Calculated properties

spinel ZnAl2Se4 / GAM / longitudinal acoustic velocity (polycrystalline average) 4.636 km/s / transverse wave speed cT in a polycrystalline solid 2.605 km/s / Debye temperature from elastic constants 305.6 K
VPO5, neutral vanadium vacancy defect in a sheet, 28-atom cell, from the pure elements / GGA-PBEsol / E_f 12.33 eV
PbCl3 (Fm-3m) / PET-MAD-S 1.6 (machine-learned potential) / formation energy -0.96 eV/atom
PtTe5 (P2/m), (100) facet, 5.1 Å film / r²SCAN / E_surf 0.30 J/m^2
RuNiCuAl2 (I4mm) / GGA-PBEsol / B0 185 GPa
Ta3AlC2 (P63/mmc), V substituting for Ta (3-fold site), 1 in 24 / r2SCAN+SOC / electronic density of states near the Fermi level (within about 0.4 eV) 0.200 states/eV per atom
Zr4I8BrCl3 (Cm) / rev-vdW-DF2 / average volume per atom 35.2 Å3/atom
cubic CdO2 (Pa-3), N substituting for O, 1 in 16 / GAM / ΔE_sub 2.51 eV
MoAl5 (P6322), Mn dopant on a Mo site, 25% Mn / r²SCAN / electronic density of states near the Fermi level (within about 0.4 eV) 0.218 states/eV per atom
KBiSSe (R3m), (11-20) surface, 10.4 Å film / GGA-PBEsol / E_surf 0.47 J/m^2
Mn3Ni2 (P4/mmm), (110) facet, 7.8 Å film / AM05 (remark: doubtful: it includes the strain energy of another functional's geometry) / E_surf 2.18 J/m^2
ordered GeS0.4Se0.2Te0.4 (Cm) / MS-PBEl / calculated band gap 0.00 eV
Sc5Ir4Ga (P4/mmm), neutral Ga-on-Ir antisite (site 1 of 2), 40-atom cell, from the pure elements / SOGGA11 (remark: doubtful: it includes the strain energy of another functional's geometry) / E_f 1.00 eV
ordered Ga0.5Al0.5P (C2/m) / HSE06 / unit-cell edge length a 13.11 Å / lattice constant b 3.856 Å / unit cell dimension c 6.678 Å / mass density 3.166 g/cm3 / mean nearest-neighbor separation 2.297 Å / angle between the a and c axes of the conventional cell 99.78 °
LaRh2B2N (I4/mmm), (100) facet, 3.9 Å film / HSE06 / calculated Eg^dir 0.430 eV
LaCoAs2 (I4/mmm), neutral Co vacancy defect, 32-atom cell / r²SCAN / mean outward NN displacement Δr around the defect -0.068 Å